When SrYAuSi3 (Fmmm) is calculated with r2SCAN, the ⟨V_Bader⟩(Sr) is 17.9 Å³, the ⟨V_Bader⟩(Y) is 16.9 Å³, the ⟨V_Bader⟩(Au) is 29.0 Å³ and the ⟨V_Bader⟩(Si) is 21.9 Å³. When F4K3Tl (Amm2) is calculated with r2SCAN, the ⟨V_Bader⟩(K) is 19.7 Å³, the ⟨V_Bader⟩(Tl) is 28.6 Å³ and the ⟨V_Bader⟩(F) is 17.3 Å³. We ran r2SCAN+U on Fe10O11 (P-1) and found that its ⟨V_Bader⟩(Fe) is 8.8 Å³ and its ⟨V_Bader⟩(O) is 11.7 Å³. We ran r2SCAN on C9Zr10 (C2/c) and found that its ⟨V_Bader⟩(Zr) is 12.8 Å³ and its ⟨V_Bader⟩(C) is 14.9 Å³. We ran r2SCAN on AuGa8 (I4/mmm) and found that its ⟨V_Bader⟩(Au) is 22.1 Å³ and its ⟨V_Bader⟩(Ga) is 17.1 Å³. When LaO3Rb3 (Imma) is calculated with r2SCAN, the ⟨V_Bader⟩(Rb) is 28.4 Å³, the ⟨V_Bader⟩(La) is 22.4 Å³ and the ⟨V_Bader⟩(O) is 19.3 Å³. We ran r2SCAN on Au3Ta (Pmmn) and found that its ⟨V_Bader⟩(Ta) is 13.4 Å³ and its ⟨V_Bader⟩(Au) is 18.5 Å³. When CuZn3InS5 (P1) is calculated with r2SCAN, the ⟨V_Bader⟩(Cu) is 14.2 Å³, the ⟨V_Bader⟩(Zn) is 13.2 Å³, the ⟨V_Bader⟩(In) is 18.4 Å³ and the ⟨V_Bader⟩(S) is 26.0 Å³.